At the r²SCAN level, a (100) slab of MgSnN2 (Pna21, no. 33) (8.9 Å thick layer) shows a CBM depth below vacuum of 4.37 eV.
According to HSE06+D3(BJ), VMoS2Te2 (Cm, no. 8) has a maximum spin magnetic moment on a single atom of 1.297 Bohr magnetons.
According to HSE06, LaYO3 (C2/m, no. 12) has a bulk modulus of 130 GPa.
According to PET-MAD-S 1.6 (machine-learned potential), ZrRhAl5 (P4/mmm, no. 123) has a bulk modulus of 107 GPa.
According to optB88-vdW, CuIn2Bi2 (C2/c, no. 15) has a DOS within ~0.4 eV of EF of 0.408 states/eV per atom.
According to HSE06, Mn3Fe8Si5 (Pm-3m, no. 221) has a DOS within ~0.4 eV of EF of 0.218 states/eV per atom, a spin polarisation in the vicinity of the Fermi level of 69.84 % and a maximum spin magnetic moment on a single atom of 3.443 Bohr magnetons.
According to r²SCAN+D3(BJ), a P dopant on a S site (1-fold site) in BiSbOS2 (P4/nmm, no. 129) (dopant: P, 12.5%) has a unit cell dimension a of 3.868 Å, a lattice parameter c of 13.87 Å, an avg. dopant–NN distance of 2.422 Å and a ΔV_atom/V_atom of 0.105 %.
According to rev-vdW-DF2, a neutral Ga vacancy (site 2 of 4) in Sc2TiGa9 (P4/mmm, no. 123) (24-atom simulation cell) has a DOS within ~0.4 eV of EF of 0.394 states/eV per atom.
According to PBEsol, ScAl5As5Se (P1) has a DOS within ~0.4 eV of EF of 0.205 states/eV per atom, a Voigt–Reuss–Hill shear modulus of 49.39 GPa, a VRH-averaged elastic modulus E of 124.8 GPa, an energy of mixing ΔE_mix (reference states: Sc6As5Se and Al6As5Se, both in space group C2/m) of 44.80 meV atom⁻¹, a VRH Poisson's ratio of 0.263 and a longitudinal sound speed in the polycrystalline material of 5.709 km/s.
According to HSE06, neutral C on the Si site (4-fold site) in ordered Ge0.5Si2Sn0.5C2 (Cm, no. 8) (vs. pure elements, 30 atoms/cell) (remark: doubtful: it includes the strain energy of another functional's geometry) has a defect formation energy of 4.24 eV.
At the r²SCAN+D3(BJ)-ATM level, BaCaCdSb2 (Cmc21) shows an electron effective mass m* of 0.29 m_0.
According to HSE06, the (10-11) surface of Zr3O2 (R-3c) (6.9 Å film) has a DOS within ~0.2 eV of EF of 0.585 states/eV per atom.